{"formula": "In4NAs2Sb", "sg": "I-4", "xc": "DFT (LDA)", "formation energy from the elements [eV per atom]": -0.07}
{"formula": "CdGeSe2", "sg": "P4/mmm", "xc": "vdW-DF2", "formation energy from the elements [eV per atom]": -0.44}
{"formula": "TiNb3", "sg": "Immm", "xc": "DFT-HSE06", "formation energy from the elements [eV per atom]": 0.04}
{"formula": "VFeCoIn", "sg": "F-43m", "xc": "DFT-r2SCAN", "remark": "not the ground state; doubtful", "formation energy from the elements [eV per atom]": 0.10}
{"formula": "ScTiFe4", "sg": "F-43m", "xc": "DFT-HSE06", "remark": "doubtful: it includes the strain energy of another functional's geometry", "formation energy from the elements [eV per atom]": -0.17}
{"formula": "Li2CdSnSe4", "sg": "I-42m", "xc": "MACE-MPA-0 (machine-learned potential)", "formation energy from the elements [eV per atom]": -0.81}
{"formula": "ZrTiNSe", "sg": "R3m", "xc": "PET-OMat-S (machine-learned potential)", "formation energy from the elements [eV per atom]": -1.42}
{"formula": "Sr2GeS4", "sg": "P2_1/m", "xc": "DFT-HSE06", "formation energy from the elements [eV per atom]": -1.55}
{"formula": "MgHg3O4", "sg": "P-43m", "xc": "DFT-PBEsol", "formation energy from the elements [eV per atom]": -0.81}
{"formula": "HfRu4Zn2Ge", "sg": "P4/mmm", "xc": "DFT-PBEsol", "formation energy from the elements [eV per atom]": -0.28}
{"formula": "CaZn3Te4", "sg": "P-4m2", "xc": "DFT-PBEsol", "formation energy from the elements [eV per atom]": -0.59}
{"formula": "TiNb2AlC3", "sg": "R3m", "xc": "MACE-MPA-0 (machine-learned potential)", "formation energy from the elements [eV per atom]": -0.30}
{"formula": "Ga2PAs", "sg": "Cm", "xc": "PBEsol+D3(BJ)", "formation energy from the elements [eV per atom]": -0.29}
{"formula": "Rb2TeO4", "sg": "I4/mmm", "xc": "DFT-PBEsol", "formation energy from the elements [eV per atom]": -1.45}
{"formula": "TaTiSi2C4", "sg": "P3m1", "xc": "DFT-r2SCAN", "formation energy from the elements [eV per atom]": -0.20}
{"formula": "CaZnTe2", "sg": "P-31m", "xc": "DFT-PBEsol", "formation energy from the elements [eV per atom]": -0.79}
{"formula": "Sr2IrH5", "sg": "I4mm", "xc": "RPA@r²SCAN", "formation energy from the elements [eV per atom]": -0.62}
{"formula": "Li2BeSnSe4", "sg": "I-4", "xc": "DFT-r2SCAN", "formation energy from the elements [eV per atom]": -0.97}
{"formula": "SrCu2SiS4", "sg": "I-42m", "xc": "DFT-HSE06", "remark": "doubtful: it includes the strain energy of another functional's geometry", "formation energy from the elements [eV per atom]": -1.03}
{"formula": "Ta2HfSi6", "sg": "C222", "xc": "TPSS", "formation energy from the elements [eV per atom]": -0.56}
{"formula": "Ta2NbIr", "sg": "Fm-3m", "xc": "DFT-PBEsol", "formation energy from the elements [eV per atom]": -0.40}
{"formula": "CaCu2Ge2", "sg": "I4/mmm", "xc": "DFT-PBEsol", "formation energy from the elements [eV per atom]": -0.42}
{"formula": "AuIrO2", "sg": "P6_3/mmc", "xc": "DFT-PBEsol", "formation energy from the elements [eV per atom]": -0.31}
{"formula": "TaTiHf4Si4", "sg": "P4/m", "xc": "r²SCAN+D3(BJ)", "formation energy from the elements [eV per atom]": -0.88}